DFT results

Formula, Space group, System, Functional, Remark, Result
BaLaS2F, "P4/nmm, no. 129", "(100)-oriented surface, 6.3 Å film", HSEsol, -, ionization energy 4.61 eV
Sc5As4Se, "Immm, no. 71", "(010)-oriented surface, 5.4 Å film", DFT (r2SCAN), -, average nearest-neighbor distance 2.692 Å; z_max − z_min of the slab's atomic positions 3.128 Å; shortest interatomic distance d_min 2.663 Å
HgZn3S3Te, "R3m, no. 160", "neutral S vacancy (site 1 of 3), 32-atom cell", hybrid DFT (HSE06), "doubtful: the k-mesh, or the interpolation on it, may be too coarse", M_tot per cell 0.500 Bohr magnetons; highest spin magnetic moment among all atomic sites 0.054 Bohr magnetons
Mn2RuAl5, Imm2, -, DFT (r2SCAN), doubtful, net magnetic moment μ 0.39 Bohr magnetons per atom
Mg9InSn2, P4/mmm, "neutral In-on-Sn antisite, 24-atom cell, from the pure elements", DFT (r2SCAN), -, defect formation energy 0.15 eV
ordered Mg2Si0.25Sn0.75, "Pm-3m, no. 221", -, PET-OMat-S (machine-learned potential), -, volume 25.0 Å³ per atom
Ca2Mg3Y, "P4/mmm, no. 123", -, DFT (r2SCAN), -, lattice constant a 3.864 Å; unit-cell edge length c 12.09 Å
Hg2ZnSTe2, I-4m2, "(100) surface, 6.5 Å film", HSEsol, -, calculated electronic band gap 1.40 eV
Co3Ni, R-3m, "(11-20) surface, 4.9 Å film", vdW-DF-C09, -, net magnetic moment μ 1.46 Bohr magnetons per atom
tetragonal zircon BiVO4, "I41/amd, no. 141", "substitutional Ag impurity at the Bi site, 1 in 8", DD-r2SCANH, -, calculated widest band gap in the vicinity of the Fermi level 2.597 eV; calculated occupied-unoccupied gap 1.629 eV
HfZrS2Se2, -, "substitutional As impurity at the S site (next to 2 Hf and 1 Zr) in a sheet, 1 in 12", DFT (r2SCAN), doubtful, substitution energy 2.84 eV
Ca2Pd3Ag, "R-3m, no. 166", -, DFT-PBEsol, -, formation energy -0.60 eV/atom